First-principles data

wurtzite BeS in P63mc; r2SCAN; clamped-ion dielectric permittivity ε(∞) 4.94; wavenumber of the lowest optical phonon at the Γ point 167 cm-1; wavenumber of the highest vibrational mode at the Brillouin zone center with TO–LO splitting 671 cm-1; average frequency ω_avg of the polar lattice vibrations 562 cm-1
RbIO3 (rubidium iodate) in #160; HSE06; clamped-ion dielectric permittivity ε(∞) 3.00; wavenumber of the lowest optical phonon at the Γ point 69 cm-1; wavenumber of the highest vibrational mode at the Brillouin zone center with TO–LO splitting 837 cm-1
K3NaP2O6F2 in P-3m1; r2SCAN; clamped-ion dielectric permittivity ε(∞) 2.21
Ba(OH)F in #44; r2SCAN; clamped-ion dielectric permittivity ε(∞) 2.53
ordered Sr0.5Ca0.5O2 in #13; HSE06; clamped-ion dielectric permittivity ε(∞) 2.88; wavenumber of the lowest optical phonon at the Γ point 99 cm-1; wavenumber of the highest vibrational mode at the Brillouin zone center with TO–LO splitting 951 cm-1
rutile SnO2 in P42/mnm; r2SCAN; clamped-ion dielectric permittivity ε(∞) 4.09 [experiment: electronic permittivity = 4.1 (approximate value)]
LiCaMgSiN3 in #12; r2SCAN; clamped-ion dielectric permittivity ε(∞) 4.44; wavenumber of the lowest optical phonon at the Γ point 96 cm-1; wavenumber of the highest vibrational mode at the Brillouin zone center with TO–LO splitting 983 cm-1; ω_min of the polar optical modes 173 cm-1; static birefringence Δn(0) 0.82
PbLaO2I in #63; HSE06; clamped-ion dielectric permittivity ε(∞) 4.82; wavenumber of the lowest optical phonon at the Γ point 50 cm-1; wavenumber of the highest vibrational mode at the Brillouin zone center with TO–LO splitting 539 cm-1